HISS run on 4H-SiC (P63mc, No. 186), Rh interstitial, M_tot = 2 μ_B at q = +1, M_tot = 1 μ_B at q = 0, metastable state at q = 0 (remark: the spin is unsure; this method missed its lab check) finished: transition level above valence band (+1/0) = 1.87 eV, transition level below conduction band (+1/0) = 1.81 eV
a collision-limit estimate on PBE0-D3(BJ) run on the gas-phase reaction Ir(Me-amd)(chd) → Ir(chd) + Me-amd, Me-amd: N,N'-dimethylacetamidinato, chd: 1,3-cyclohexadiene (remark: not checked against measurements) finished: log10 of an upper bound on the high-pressure rate constant in s⁻¹ (200 °C) = -31.0, log10 of an upper bound on the high-pressure rate constant in s⁻¹ (300 °C) = -22.0, log10 of an upper bound on the high-pressure rate constant in s⁻¹ (400 °C) = -15.6
HSE06 ΔSCF on r2SCAN geometries run on wurtzite GaN (P63mc, No. 186), N self-interstitial paired with substitutional Ge on the Ga site, charge 0, atom: Ge with 4 N at 1.76 to 1.90 Å, part of the defect (remark: such values missed their lab check) finished: core-level Ge 2p binding-energy shift (relative to Ge on Ga's site at charge +1) = -1.02 eV
transition-state theory on rev-vdW-DF2//r2SCAN+rVV10 run on β-Si3N4(0001) with 6.0 OH/nm² and 6.0 NH/nm², reaction Ru(tmm)(CO)3 → Ru(tmm)(CO)2* + CO (Ru(tmm)(CO)3 = tricarbonyl(trimethylenemethane)ruthenium) at a full inhibitor layer of (dimethylamino)trimethylsilane (bound by SiMe3(NMe2) + H* → SiC3H9* + C2H7N; 2.0 per nm²), less one molecule per cell,, 1.50 nm² slab cell, gas phase at 10 Pa (remark: not checked against measurements; an unconfirmed saddle; the slab has a lower form; with estimated vibrations) finished: Arrhenius activation energy of the reaction from the adsorbed state (250 °C) = 1.63 eV, log10 of the rate constant of the reaction from the adsorbed state in s⁻¹ (250 °C) = -2.2, log10 of the reverse rate constant in s⁻¹ (250 °C) = 9.4, log10 of the reaction probability per collision (250 °C) = -15.3
r²SCAN run on monoclinic HfO2, substitutional Ag on the Hf site, lowest-energy structure taken separately for each charge (remark: not checked against measurements) finished: transition level above valence band (-2/-3) = 2.37 eV, pressure coefficient of the transition level's height above the valence band (-2/-3) = 37 meV/GPa, pressure coefficient of the transition level's depth below the conduction band (-2/-3) = -31 meV/GPa
ωB97M-V//ωB97X-D3(BJ) run on breakup of the free negative ion RhOBr⁻ into RhO⁻ and Br fragments (remark: not checked against measurements) finished: dissociation energy at 0 K = 4.51 eV
r2SCAN+rVV10 run on Co_1 on Rh(100) (remark: the program warned about an electronic state) finished: distance to the nearest Rh atom (at its lowest site) = 2.45 Å, height above the clean surface's outermost atom (at its lowest site) = 1.55 Å, Bader charge (at its lowest site) = 0.37 e, magnitude of its Hirshfeld spin moment (at its lowest site) = 2.41 μB
r²SCAN run on Gd/Ge co-doped Hf0.5Zr0.5O2 (6.25/3.12 cat.%, antipolar o-phase, Pbca) with 1.56% of its O sites vacant for charge balance, 0 GPa, Zr15Hf14Gd2GeO63 quasirandom supercell, single configuration (remark: not checked against measurements) finished: shortest edge of the pseudocubic cell = 5.055 Å, middle edge of the pseudocubic cell = 5.086 Å, longest edge of the pseudocubic cell = 5.261 Å
HSE run on interstitial O in a TiN(001)/m-HfO2(010)/TiN(001) stack with an excess of 7.5 O per nm², at a depth of 2.4 Å into the electrode from interface 1, 9.4×10¹³ cm⁻² (remark: one site in one model; the defect moves or rebonds away from this site; includes a wider rearrangement of the stack; not checked against measurements) finished: formation energy at the electrode's Fermi level (against O2 molecules) = -0.57 eV
ωB97X-D3(BJ) run on gas-phase reaction HfCpCl3 + Si(NH2)(OSiH3)3 → Hf(NH2)CpCl2 + SiCl(OSiH3)3, second reactant: a molecular model of an amino group on oxide; surface modeled: silicon oxynitride finished: Hf-Cl distance (reacting bond in the first reactant) = 2.35 Å, Hf-Cl Mayer bond order (reacting bond in the first reactant) = 1.10, Hirshfeld charge on the Hf in the first reactant = 0.56 e, Si-N distance (reacting bond in the second reactant) = 1.70 Å, Si-N Mayer bond order (reacting bond in the second reactant) = 1.31, Hirshfeld charge on the Si at the reaction site in the second reactant = 0.58 e
r2SCAN+rVV10//rev-vdW-DF2 run on Hf/N-terminated HfN(100) with adsorbed Hf(HCl)NCl (remark: the same calculation in rev-vdW-DF2 missed its lab check; the program warned about an electronic state) finished: formation energy (against Hf(s), HCl(g), NH3(g) and H2(g)) = -3.37 eV
r²SCAN run on GaAs (F-43m, No. 216), ordered alloy with P substituting for 1 of 8 As atoms, electrically neutral F-43m cell of Ga8As7P, tensile test along [111], fully relaxed apart from the imposed strain finished: strain energy (at 15% tensile strain) = 173.9 meV/atom, strain energy (at 17.5% tensile strain) = 219.1 meV/atom
ωB97M-V/C-PCM//B3LYP-D4 with no outer waters run on ligand-exchange equilibrium [Ru(HO2)(OH)3(H2O)2] + H2O2 ⇌ [Ru(HO2)2(OH)2(H2O)2] + H2O in water, ligand, in any protonation state: peroxide (remark: not checked against measurements, and ωB97M-V/SMD's mean absolute error on binding constants is 8.1 log units) finished: log10 of the equilibrium constant at 25 °C = 3.2
r2SCAN on r2SCAN+rVV10 geometries run on Ir(111)-(2×2)-O (θ = 1/4, fcc sites), C atom (bonded to H, O and 2 C) of intact adsorbed AlMe2(OiPr), surface coverage 0.98 nm⁻² (remark: at best metastable, as a reacted form is lower) finished: Bader charge of C (ground state) = 0.47 e, Bader charge of C (with the core hole, counting its charge) = -0.60 e, adsorbate's gain of Bader electrons with the core hole (which overstates the charge transfer) = 0.37
harmonic transition-state theory on optB88-vdW//rev-vdW-DF2 run on the reaction CH3NC(CH3)N* → CH3NC(CH2)N* + H* on Al-terminated RuAl(100) (remark: the same calculation in rev-vdW-DF2 missed its lab check on barriers) finished: log10 of the backward rate constant in s⁻¹ (300 °C, per site at unit coverages) = 0.5
transition-state theory on optB88-vdW//r2SCAN+rVV10 (no better than guessing on published processes) run on clean Ru(0001) vs. methylated amorphous SiO2 as a proxy for SiOCH, with Si-CH3 and OH densities of 2.8 and 1.4 nm⁻², initial uptake of tricarbonyl(trimethylenemethane)ruthenium after the inhibitor (dimethylamino)trimethylsilane (100 Pa; a layer with a one-molecule gap in each cell wherever it stays, which leaves SiOCH with none), precursor partial pressure 10 Pa (remark: r2SCAN+rVV10 missed its lab check on sticking probabilities; first steps on ideal surfaces, not a film's selectivity; one patch of a glass that a learned potential made; the limits are for a further step that takes 1 s or no time; the slab may have a lower form; this approach missed its lab check on selectivity; uptake on Ru(0001) may be too high; uptake on SiOCH may be too low) finished: lower limit of log10 of the uptake rate on Ru(0001) over that on SiOCH (250 °C) = 7.5, lower limit of log10 of the uptake rate on Ru(0001) over that on SiOCH (350 °C) = 7.0, upper limit of log10 of the uptake rate on Ru(0001) over that on SiOCH (250 °C) = 9.1, upper limit of log10 of the uptake rate on Ru(0001) over that on SiOCH (350 °C) = 10.5
r²SCAN run on iridium atom replacing aluminum at the Σ3 [1-10](111) symmetric tilt grain boundary in IrAl of CsCl type, one antisite per 0.62 nm² of boundary area (remark: not checked against measurements; the antisite atom relaxes over 1 Å off that site) finished: segregation energy from a substitutional site in bulk IrAl (negative if bound) (most stable site) = -1.79 eV
ωB97M-V//ωB97X-D3(BJ) run on dissociation of Si(CF3)F⁺ into SiF and CF3⁺ in the gas phase (remark: not checked against measurements) finished: dissociation energy at 0 K = 2.34 eV
LAK on r2SCAN geometries run on crystalline InAs (F-43m) containing 6.25 Tl_In impurities per hundred In sites (1.1×10²¹ cm⁻³), periodic array of neutral dopants, at the undoped r2SCAN+rVV10 lattice, no spin-orbit coupling (remark: not checked against measurements) finished: dopant scattering potential for electrons (rms matrix element times cell volume, between states 1.03 Å⁻¹ apart and 1.19 eV from the band edge) = 72 eV Å³
HSE06 on r2SCAN geometries run on amorphous InGaZnO4, O atom (bonded to 2 In, 1 Ga and 1 Zn; 3.31 Å from the defect) at an O vacancy (charge +2; the missing O was bonded to 1 In, 1 Ga and 1 Zn; nearest metals Zn at 2.0 Å, Ga at 2.3 Å, In at 2.5 Å, Ga at 3.1 Å and Ga at 3.3 Å) (remark: such values missed their lab check; a learned potential made the glass) finished: quadrupole coupling C_Q of ¹⁷O = 4.00 MHz
LC-ωPBE-D3(BJ)/SMD//B3LYP-D4 run on the aqueous cleavage of the Si-H bond of SiH(SiH3)2-H (a cluster model of silicon) by F⁻, 2 further explicit waters, etchant at 1 mol/L, associative path (remark: this method missed its lab check; the change with temperature is unreliable) finished: log10 of the Eyring rate per bond in s⁻¹ (80 °C, 1 mol/L of etchant) = -5.7
ωB97M-V/C-PCM//B3LYP-D4 run on the aqueous cleavage of the In-N bond of In(OH)2(H2O)-NHIn(OH)2(H2O) (a cluster model of InN) by acid hydrolysis with H3O⁺, 3 further explicit waters, etchant at 1 mol/L, hydrolysis (remark: this method missed its lab check; includes the metal's uptake of water; the metal may hold too few waters; forms with a further bridge, which can be much lower, were left out) finished: Gibbs energy of the reactant complex relative to the separated reactants (25 °C) = -93.8 kJ/mol, Gibbs energy of the transition state relative to the separated reactants (In-N breaks and 2 H transfers, 25 °C) = -9.3 kJ/mol, Gibbs energy of the product complex relative to the separated reactants (25 °C) = -73.4 kJ/mol
ωB97X-D3(BJ) run on gaseous HfCl4(py), name: tetrachloro(pyridine)hafnium finished: zero-point energy = 2.638 eV
vdW-DF2 run on Hf(OiPr)4 adsorbed on TiN(111), with a full layer of O in the places of the next N, coverage 0.68 per nm², reacted: split into HfC9H21O3 (on O) and C3H7O (on Ti), 1 Hf-O bond opened (remark: not checked against measurements; an idealized termination; counts from the monomer, though the vapour can be largely dimers; other products may be lower) finished: reactive adsorption energy from the gas (negative if exothermic) = -3.08 eV
LDA run on wurtzite GaN doped with 33.3% Sc on the cation sites, (0001) epitaxial film, +2% biaxial strain, alloy modeled by one Ga32Sc16N48 SQS (remark: the same calculation in r2SCAN+rVV10 missed its lab check) finished: optical permittivity perpendicular to c = 6.26, optical permittivity along c = 6.46
PBE0-D3(BJ)/SMD//B3LYP-D4 run on the aqueous cleavage of the Si-O bond of Si(OSiH3)2F-OSiH3 (a cluster model of SiO2) by water (helped by H3PO4), 3 further explicit waters, etchant at 1 mol/L, associative path (remark: this method missed its lab check; in ωB97M-V/SMD it lies below a neighboring minimum, so is no barrier from that side) finished: Gibbs energy of the second transition state relative to the separated reactants (H transfer, 25 °C) = 52.6 kJ/mol, Gibbs energy of the third transition state relative to the separated reactants (H transfer, 25 °C) = 53.8 kJ/mol, Gibbs energy of the fourth transition state relative to the separated reactants (Si-O breaks, 25 °C) = 57.6 kJ/mol
rev-vdW-DF2 run on CH3CH(CH3)NC(CH3)NC(CH2)CH3 adsorbed on Al-terminated θ-CuAl2(001) (remark: this method missed its lab check) finished: formation energy (against CH4(g), NH3(g) and H2(g)) = 5.50 eV
r2SCAN+rVV10 run on 180° domain wall of (100) orientation in ZrO2 in its polar orthorhombic Pca2_1 structure, with the tetragonal pattern reversed and the polar layers in register, at +1% biaxial strain across the polar axis (remark: not checked against measurements) finished: calculated band gap (of a single domain, on the supercell's k-mesh) = 4.40 eV, calculated band gap (with the walls, on the supercell's k-mesh) = 4.11 eV, valence band edge relative to a single domain's = 0.19 eV, conduction band edge relative to a single domain's = -0.11 eV
ωB97M-V//r2SCAN+rVV10 run on amorphous Ta2O5 with 4.7×10¹⁴ OH/cm², reaction O-[C5H13O2Si]* + Hf(NMe2)4 → O-Hf(NMe2)3* + [C5H13O2Si]NMe2 (Hf(NMe2)4 = tetrakis(dimethylamido)hafnium) at a full inhibitor layer of trimethoxy(propyl)silane (bound by Si(nPr)(OMe)3 + H* → SiC5H13O2* + CH4O; 1.6 per nm²), lateral cell area: 1.27 nm² (remark: not checked against measurements; one patch of a glass that a learned potential made; other bonds change too; the separated products may be too high; the slab has a lower form) finished: reaction energy (from the separated reactants to the separated products) = 0.06 eV
ωB97M-V without VV10//ωB97X-D3(BJ) run on gaseous MoOCl(NMe2), name: chloro(dimethylamido)oxomolybdenum (remark: not checked against measurements; a ground state's spin is unsure) finished: mean static electronic polarizability = 14.1 Å³
transition-state theory on r2SCAN+rVV10 run on bare W(110) slab, reaction OctSH → C8H17S* + H* (by C-H scission; OctSH = 1-octanethiol), 1.48 nm² slab cell, gas phase at 10 Pa (remark: this method missed its lab check on sticking probabilities; crowded by its periodic images; with estimated vibrations) finished: log10 of the prefactor of the reaction from the adsorbed state in s⁻¹ (250 °C) = 12.7, log10 of the rate constant of the reaction from the adsorbed state in s⁻¹ (250 °C) = 5.3
ωB97M-V//r2SCAN+rVV10 with a CCSD(T) cluster correction run on α-cristobalite SiO2(101) surface with a single-silanol density of 4.9 nm⁻², reaction O-H* + SiCl4 → O-SiCl3* + HCl (first ligand exchange), 1.63 nm² slab cell (remark: not checked against measurements) finished: adsorption energy before reaction (negative if bound) = -0.45 eV, reaction energy (from the separated reactants to the separated products) = -0.59 eV, reaction energy (from the separated reactants to the adsorbed products, before desorption) = -0.98 eV, desorption energy of the gaseous product = 0.40 eV